Simulation summary

r2SCAN run on Fe8Co(332) [I4/mmm] finished: γ_surf = 2.7 J m⁻²
r2SCAN run on RhPd2Be3(110) [P4/mmm] finished: γ_surf = 2.2 J m⁻²
r2SCAN run on NiCuAl(102) [P4mm], spin polarisation off finished: γ_surf = 1.9 J m⁻²
r2SCAN run on cubic sodium selenoantimonate(110) finished: γ_surf = 0.2 J m⁻²
r2SCAN run on hollandite-type KAlTi3O8(001) [Cm] finished: γ_surf = 0.9 J m⁻²
r2SCAN run on Pb3GeO5 [P21], (101) surface finished: γ_surf = 0.3 J m⁻²
r2SCAN+rVV10 run on Nb2PdTe6 [C2/m], (40-3) surface finished: γ_surf = 0.3 J m⁻²
r2SCAN+rVV10 run on LaGaBiSb(111) [C2221] finished: γ_surf = 0.8 J m⁻²
r2SCAN run on cubic strontium zirconate(210) finished: γ_surf = 1.3 J m⁻²
r2SCAN run on Sc3Si5 [P-62m], (11-20) surface finished: γ_surf = 1.2 J m⁻²
r2SCAN+rVV10 run on KMnCl3 [Pnma], (111) surface finished: γ_surf = 0.4 J m⁻²
r2SCAN run on CoAs2O6(0001) [P-31m] (remark: may be polar) finished: γ_surf = 2.0 J m⁻²
r2SCAN run on BeGaAlTe4(100) [I-4] finished: γ_surf = 0.5 J m⁻²
r2SCAN run on YMgPd(11-20) [P-62m] finished: γ_surf = 1.1 J m⁻²
r2SCAN run on LaCrTeO6(10-10) [P-31c] finished: γ_surf = 1.3 J m⁻²
r2SCAN run on BiInTa2O8(-111) [P-1] finished: γ_surf = 1.0 J m⁻²
r2SCAN+U run on BiMnAlO5 [Pbam], (201) surface finished: γ_surf = 1.0 J m⁻²
r2SCAN run on ErCoC [P42/mmc], (102) surface finished: γ_surf = 2.0 J m⁻²
r2SCAN run on Ag2ZnGeSe2S2(010) [Pmn21] finished: γ_surf = 0.2 J m⁻²
r2SCAN run on LiBiF4 [I41/a], (123) surface finished: γ_surf = 0.5 J m⁻²
r2SCAN run on NdHfSbO6(10-11) [P312] finished: γ_surf = 1.1 J m⁻²
r2SCAN run on zinc-blende InP [F-43m], (331) surface (remark: may be polar) finished: γ_surf = 1.0 J m⁻² [expt.: InP (F-43m): surface energy 0.86 J/m² (single crystal, (110) face, indentation bend fracture)]
r2SCAN run on LiTa3O8 [P21/c], (101) surface finished: γ_surf = 1.1 J m⁻²
r2SCAN run on FeCoP(210) [Pnma] finished: γ_surf = 1.6 J m⁻²
r2SCAN+rVV10 run on PdIn3Sn4(213) [I4/mmm] (remark: perhaps lowered by a distortion) finished: γ_surf = 0.2 J m⁻²
r2SCAN run on AgCuHgGeTe4(101) [I-4] finished: γ_surf = 0.3 J m⁻²
r2SCAN+rVV10 run on α-As2Te3 [C2/m], (201) surface finished: γ_surf = 0.2 J m⁻²
r2SCAN run on Y8TiN6 [R-3], (0001) surface finished: γ_surf = 1.0 J m⁻²
r2SCAN run on Zr3Co2In3 [P-62m], (11-21) surface finished: γ_surf = 1.6 J m⁻²
r2SCAN run on Ba3BiO(210) [Pm-3m] (remark: perhaps lowered by a distortion) finished: γ_surf = 0.4 J m⁻²
r2SCAN run on infinite-layer SrFeO2(001) [P4/mmm] finished: γ_surf = 1.2 J m⁻²
r2SCAN+rVV10 run on K2Zn(NH2)4 [P-1], (102) surface finished: γ_surf = 0.3 J m⁻²